| Compound | System | Functional | Remark | Result |
|---|---|---|---|---|
| a-InGaZnO (In:Ga:Zn = 1:4:1) | O atom (neighbours Ga at 1.86 Å (which has 4 O), Ga at 1.89 Å (5 O), In at 2.08 Å (4 O); 3.21 Å from the defect) at an O vacancy holding one H (charge 0; as H on metal; the missing O was bonded to 1 In and 2 Ga; nearest metals Ga at 1.7 Å, Ga at 2.1 Å, In at 3.0 Å, Ga at 3.2 Å and Ga at 3.3 Å) | HSE06 on r²SCAN geometries | a learned potential made the glass; it may ionize in a larger cell; this form is never the stable one in HSE06 | s-channel spin population in the atom's projector augmented-wave sphere 0.006 electrons; p contribution to the atom's net spin in its projector augmented-wave (PAW) sphere 0.047 electrons |
| 5-fold site on the GaF3(01-12) surface | reaction GaBr3* → Ga vacancy + GaBr3(g) at a top Ga atom (originally bonded to 5 F), in-plane supercell area: 2.01 nm2 | ωB97M-V//r²SCAN+rVV10 | not checked against measurements; a state may be metastable | energy to desorb the etch product 2.26 eV |
| amorphous Ga-Zn-O with Ga:Zn = 1:2 | Zn atom (bonded to 4 O; 3.41 Å from the defect) at interstitial H (charge +1; as a hydroxyl; nearest metals Ga at 2.5 Å, Zn at 2.5 Å, Zn at 2.8 Å, Ga at 3.0 Å and Zn at 3.3 Å) | r2SCAN meta-GGA | not checked against measurements; a learned potential made the glass; includes a lasting rearrangement of the glass; without the cell's charged background, about 0.2 eV higher per unit of positive charge; with the core hole its sign may differ | ΔEB(Zn 1s, initial state) with respect to the pristine-film Zn average 0.24 eV; initial-state chemical shift of the Zn 1s XPS binding energy from the same atom's defect-free value 0.14 eV |
| AlH3I* → AlH3* + I* step on the (001) face of Al/Cu-terminated η2-CuAl, indexed with b < c < a | - | rev-vdW-DF2 | this method puts whole depositions too far uphill | ΔEr (each adsorbed species calculated separately) -0.01 eV |
| •N≡Ga3 dangling bond with an added F, near the interface of Si3N4 on polar-face Al0.25Ga0.75N | 1.0 Å deep in Al0.25Ga0.75N, interface 2, N-face (000-1) Al0.25Ga0.75N/Si3N4 | HSE06 hybrid DFT | one site in one model; the passivant doesn't stay bonded at the defect; the defect moves or rebonds away from this site; its depth differs with its charge | total spin magnetic moment (q = -2) 0.00 μB; shortest interatomic distance from the F atom to a bonded neighbour, Si, charge state -2 1.667 Å; q_IAO(F), charge state -2 -0.58 e |
| a-InGaZnO (In:Ga:Zn = 1:1:4) | Ga atom (bonded to 4 O at 1.85 to 1.90 Å), quenched structure 5, no defects | HSE06 on r²SCAN geometries | such values missed their lab check; a learned potential made the glass; the sign means little, as η is near 1 | ⁷¹Ga quadrupolar coupling constant C_Q -10.9 MHz |
| bare 2×2 adatom–rest-atom reconstructed (111) face of Si | Cl atom (bonded to Si of the surface) of reacted SiMe3Cl (split into C3H9Si (on Si) and Cl (on Si)), θ = 0.65 nm⁻² | r²SCAN+rVV10 | the real surface's full reconstruction is left out; other products may be lower | chlorine–silicon bond distance to the surface 2.08 Å; vertical position with respect to the top non-H surface atom prior to adsorption 2.3 Å |
| interstitial hydrogen near the interface between Si2N2O and Si(001) | 4.5 Å into the amorphous Si2N2O from interface 2, bonded to 1 N at charge +1, bonded to 1 N at charge -1, Fermi level at the VBM of Si, against H2 molecules | r2SCAN meta-GGA | one site in one model; not checked against measurements | ΔHf (q = 0) 2.54 eV |
| intermediate in the aqueous cleavage of the Si-H bond of Si(GeH3)3-H (a cluster model of SiGe) by OH⁻ with N(CH3)4⁺ | 3 further explicit waters, etchant at 1 mol/L, its parts already together, associative path; at this point: adduct | B3LYP-D4/C-PCM | - | silicon–hydrogen separation along the bond to the leaving group 1.477 Å; interatomic distance between Si and O in the new bond 1.785 Å; angle subtended at the central atom by the added group and the leaving group 92 deg |
| α-quartz SiO2(10-10) with 7.6 vicinal silanols per nm², after adsorbing 0.8 HF per nm² | reaction HF(g) → HF(surface, split or whole), 1.31 nm² cell | (RPA+rSE)@PBEsol//r²SCAN+rVV10 | not checked against measurements | coverage-averaged reaction energy, 0 → this coverage -0.82 eV |
| fluorine-modified germanium (100) (starting surface: clean, p(2×2) asymmetric dimers, amount added: 9.4 atoms/nm²) | recoil ejection of F from the surface, outermost F atom with 1 F-Ge bond to the surface, 5.41 eV recoil along the outward surface normal, 1.28 nm² cell, 0 K, single trajectory | r²SCAN molecular dynamics | - | peak retarding force on the recoiling fluorine atom 4.04 eV/Å; upward displacement of the F atom at maximum force 0.44 Å; zenith angle of the direction of travel as the ejected F clears the surface 8 deg; lateral KE of the ejected F as it comes clear 0.01 eV; total kinetic energy of the slab atoms at the moment the F comes clear 0.20 eV; maximum substrate atom displacement at the moment of F escape 0.45 Å |
| cubic diamond (C) | pair made of substitutional tin and substitutional nitrogen (SnC–NC), charge +1, atom: N with 3 C at 1.51 Å and 1 Sn at 1.91 Å, part of the defect | HSE06 ΔSCF on r²SCAN geometries | such values missed their lab check; one k-point can split like atoms by about 0.3 eV | N 1s core-level shift with respect to N_C in the +1 charge state -1.42 eV |